Calculated properties

HSE06 predicts that a neutral S-on-Pd antisite in PdAgS4 [P2/c] (24-atom cell, from the pure elements) (remark: doubtful: it includes the strain energy of another functional's geometry) has a formation energy E_f of 2.04 eV.
WC predicts that Pd substituting for Hf in dihafnium sulfide [P63/mmc] (6.25% Pd) has a near-Fermi-level density of states (DOS, window half-width ≈ 0.4 eV) of 0.498 states/eV per atom.
HSE06+D3 gives NbCl3Br [C2/m] a G_Hill of 6.44 GPa, a polycrystalline Young's modulus (Hill) of 16.52 GPa and a VRH Poisson's ratio of 0.283.
N12 gives Se substituting for Cl (site 2 of 4) in silver chloride [R3m] (1 in 16) (remark: doubtful: it includes the strain energy of another functional's geometry) a substitutional energy of 1.91 eV.
r2SCAN gives a neutral Al vacancy defect (5-fold site) in intermetallic CaAgAl6 [P4/mmm] (32-atom cell) a near-Fermi-level density of states (DOS, window half-width ≈ 0.4 eV) of 0.259 states/eV per atom.
TM predicts that Sc2Ti2Sn2O [I4/mmm] has a near-Fermi-level density of states (DOS, window half-width ≈ 0.4 eV) of 0.847 states/eV per atom.
TASK predicts that a (110)-oriented surface of ordered AgCl0.5Br0.5 [I-42d] (4.2 Å film) has a conduction band minimum below the vacuum level of 2.72 eV.
HSE06 gives a neutral Ga-on-Cu antisite in Sc2CuGa2 [P4/mbm] (30-atom cell, from the pure elements) (remark: doubtful: it includes the strain energy of another functional's geometry) a formation energy E_f of -0.82 eV.
LDA predicts that As substituting for S (site 3 of 4) in Hf3PtS8 (hafnium platinum sulfide) [C2/m] (1 in 24) (remark: doubtful: it includes the strain energy of another functional's geometry) has a substitutional energy of 2.29 eV.
HSE06 gives a (10-10)-oriented surface of Zr3Ti3Ge2Si [P-62m] (12.1 Å film) a WF of 3.45 eV.
TM predicts that SrAs2SeS3 [P1] has an energy of mixing ΔE_mix (reference states: SrAs2S4 and SrAs2Se4, both in space group P1) of 1.314 meV atom⁻¹.
PET-MAD-S 1.6 (machine-learned potential) gives a neutral interstitial H atom in La4Ag2O (lanthanum silver oxide) [I4/mmm] (35-atom cell, from the pure elements) a formation energy E_f of -0.63 eV.
r2SCAN+D3(BJ)-ATM predicts that a neutral interstitial N atom in intermetallic Au12CuIn3 [Amm2] (32-atom cell, from the pure elements) has a formation energy E_f of 2.90 eV.
mBEEF predicts that Zn substituting for Cu in intermetallic NbPtCu4 [F-43m] (1 in 16) (remark: doubtful: it includes the strain energy of another functional's geometry) has a substitutional energy of -0.19 eV.
rev-vdW-DF2 predicts that Ge2Si5C5Sn2 [R3m] has a near-Fermi-level density of states (DOS, window half-width ≈ 0.4 eV) of 0.127 states/eV per atom.
r2SCAN gives a neutral N vacancy defect (next to 4 Hf and 2 Nb) in HfNbN2 (hafnium niobium nitride) [Pbcm] (32-atom cell) a near-Fermi-level density of states (DOS, window half-width ≈ 0.4 eV) of 0.314 states/eV per atom.
PBEsol predicts that a (100)-oriented surface of BaEu2NiO5 (barium europium nickel oxide) [Immm] (7.5 Å film) has a surface energy per unit area of 1.05 J/m^2.
SevenNet-0 (machine-learned potential) predicts that intermetallic Zr5Ni2Pt [P-4m2] has a bulk modulus K of 117 GPa.
vdW-DF2 gives a (100)-oriented surface of intermetallic RhCo2Ni [I4/mmm] (7.1 Å film) a magnetic moment per atom of 1.28 μB per atom.
HSE12s gives a (11-20)-oriented surface of intermetallic IrRh2Pt [R-3m] (4.1 Å film) (remark: doubtful: it includes the strain energy of another functional's geometry) a surface energy per unit area of 2.54 J/m^2.
r2SCAN predicts that B substituting for C (site 2 of 3) in Ti3VAl2C2 (titanium vanadium aluminum carbide) [P-3m1] (25% B) has a near-Fermi-level density of states (DOS, window half-width ≈ 0.4 eV) of 0.431 states/eV per atom.
r2SCAN predicts that a (100)-oriented surface of LaMnFeSi2 (lanthanum manganese iron silicide) [I-4m2] (7.9 Å film) has a mean distance to the closest neighbouring atom of 2.470 Å, a film thickness measured between the outermost atomic centers of 6.171 Å and a shortest interatomic distance of 2.290 Å.
PBEsol gives a neutral Te vacancy (site 2 of 3) in a sheet of Sb4SeTe5 (20-atom cell) a thickness d from the bottommost to the topmost atom of 7.303 Å, an average outward relaxation of the first-neighbor shell around the defect of -0.071 Å and a greatest distance moved by any host atom of 0.213 Å.
PBEsol+SOC gives Pt substituting for Ag (4-fold site) in Ag2SiS3 [P21/c] (1 in 8) (remark: doubtful: the moment doesn't fit the electron count, so bands are partly filled on this k-mesh) a total spin magnetic moment of the cell of 0.830 μB, a max. atomic spin moment m_s of 0.282 μB and a magnitude of the largest atomic orbital magnetic moment of 0.144 μB.